First-principles data

Calculations on the reaction O-[C8H11O2Si]* + HfCp(NMe2)3 → O-Hf(C5H5)(NMe2)2* + [C8H11O2Si]NMe2 (HfCp(NMe2)3 = (cyclopentadienyl)tris(dimethylamido)hafnium) at a full inhibitor layer of trimethoxy(phenyl)silane (bound by SiPh(OMe)3 + H* → SiC8H11O2* + CH4O; 2.1 per nm²), less one molecule per cell, on amorphous SiO$_{2}$ with 4.1 OH/nm² (1.45 nm² supercell) with HSE06-D3(BJ)//r²SCAN+rVV10 (remark: not checked against measurements; an unconfirmed saddle; one patch of a glass that a learned potential made; the reference layer relaxed to a lower form; the slab has a lower form) yield a transition-state energy relative to the separated reactants of 0.83 eV and an activation barrier relative to the adsorbed state of 2.04 eV.
Calculations on the reaction [C2F3O2]* + Hf(NMe2)4 → NMe2* + [C2F3O2]Hf(NMe2)3* (Hf(NMe2)4 = tetrakis(dimethylamido)hafnium) at a full inhibitor layer of CF3COOH (bound by CF3COOH → C2O2F3* + ½ H2; 6.3 per nm²), less one molecule per cell, on bare ruthenium(0001) (1.57 nm² supercell) with rev-vdW-DF2//r²SCAN+rVV10 (remark: not checked against measurements; from a constrained structure, not a true saddle) yield a transition-state energy relative to the separated reactants of 1.30 eV.
Calculations on the reaction O-H* + MoO2Br2 → O-MoO2Br* + HBr at a full inhibitor layer of aniline (bound by aniline + OH* → C6H6N* + H2O; 4.5 per nm²) on amorphous Al$_{2}$O$_{3}$ with 7.2 OH/nm² (1.11 nm² supercell) with HSE06-D3(BJ)//r²SCAN+rVV10 (remark: not checked against measurements; one patch of a glass that a learned potential made; the slab has a lower form; the top may be a constrained point on the way into the layer) yield a transition-state energy relative to the separated reactants of 1.01 eV and a shift of the transition-state energy by the inhibitor, inhibited less uninhibited surface, each at its best site of 2.17 eV.
With r²SCAN+rVV10, we obtain for the reaction HfI4 → HfI3* + I* at a full inhibitor layer of (dimethylamino)trimethylsilane (bound by SiMe3(NMe2) → SiC5H14N* + ½ H2; 2.0 per nm²) on bare tungsten(110) (1.48 nm² supercell) (remark: not checked against measurements; the inhibitors move aside, over an unknown barrier; the top may be a constrained point on the way into the layer) a transition-state energy relative to the separated reactants of -0.34 eV and a shift of the transition-state energy by the inhibitor, inhibited less uninhibited surface, each at its best site of 4.85 eV.